Calculated properties

| compound | space group | case | functional | remark | E_f [eV atom⁻¹] | observed |
|---|---|---|---|---|---|---|
| CaInGe | P63/mmc | - | LDA | - | -0.51 | - |
| W2Pt3Pd | Pmm2 | - | mBEEF | doubtful: it includes the strain energy of another functional's geometry | -0.33 | - |
| Sc2Sb2SeS5 | Pm | - | PET-OMat-S+D3(BJ) (machine-learned potential) | - | -1.15 | - |
| MgAlGaSnAs4 | I-4 | - | SevenNet-l3i5+D3(BJ) (machine-learned potential) | - | -0.32 | - |
| Al2B3P4As | R3m | - | PBEsol | - | -0.19 | - |
| Hf6HgBiPb | P-6 | - | PBEsol | - | -0.12 | - |
| CsRb3Mg4P4 | I4mm | - | r2SCAN | - | -0.78 | - |
| Al2SiSe | I-42d | - | r2SCAN-L | - | -0.37 | - |
| Nb8B4Sn2SeS | Imm2 | - | PBEsol | - | -0.70 | - |
| Cr2PdTe6 | P-31m | 2D sheet, 1 layer | r2SCAN | doubtful: it includes the strain energy of another functional's geometry | -0.31 | - |
| In2Ga3As2Sb3 | Imm2 | - | rev-vdW-DF2 | doubtful: it includes the strain energy of another functional's geometry | -0.13 | - |
| Sc3NiPtCu3 | P-62c | - | OFR2 | doubtful: it includes the strain energy of another functional's geometry | -0.46 | - |
| wurtzite ZnSe | P63mc | - | HSE06 | - | -0.87 | ZnSe (F-43m): formation enthalpy -163 kJ/mol |
| Mg3ZnLa4Sn4 | C2/m | - | r2SCAN | - | -0.67 | - |
| Sr2SiGeS6 | Fm-3m | - | r2SCAN | - | -0.97 | - |
| AgCu2Al2 | P4/mbm | - | LDA | doubtful: it includes the strain energy of another functional's geometry | -0.13 | - |
| Ca6Zn5Ga | Cmmm | - | r2SCAN+SOC | doubtful: it includes the strain energy of another functional's geometry | -0.27 | - |
| RbSnCl3 | P21/m | - | r2SCAN+D3(BJ)-ATM | - | -1.67 | - |
| Ti3RhCo5Ir3 | P2/m | - | mBEEF | doubtful: it includes the strain energy of another functional's geometry | -0.47 | - |
| Cs2MoOBr5 | I4mm | - | HSE06 | - | -1.53 | - |
| Zr2TaSeS4Te | Cm | - | HSE06+D3(BJ) | - | -1.42 | - |
| CsRbH2Cl4 | I422 | - | PBEsol | - | -1.36 | - |
| MnAg4Au4Cu2 | Cm | - | HSE06 | doubtful: it includes the strain energy of another functional's geometry | -0.07 | - |
| B19 TiAu martensite | - | - | HSE06 | doubtful: it includes the strain energy of another functional's geometry | -0.46 | - |